[r2SCAN with a full core hole] a-InGaZnO4 obtained at a quenching rate of 270 K ps⁻¹, O atom (neighbours Ga at 1.79 Å (which has 4 O), Ga at 1.82 Å (4 O), In at 2.55 Å (4 O); 2.3 Å from the defect) at an O vacancy (charge 0; the missing O was bonded to 2 In and 1 Ga; nearest metals In at 1.0 Å, In at 2.2 Å, Ga at 2.9 Å, Ga at 3.4 Å and Zn at 3.7 Å), 1 eV broadening, energies calibrated against the measured ZnO peak (remark: not checked against measurements; a learned potential made the glass; the structure isn't a minimum in HSE06): O K-edge σ_abs at peak 1 of 3 = 1.01 Mb, oxygen K-edge photoabsorption cross section at peak 2 of 3 = 0.52 Mb, σ_peak (O K-edge XAS, peak 3 of 3) = 0.47 Mb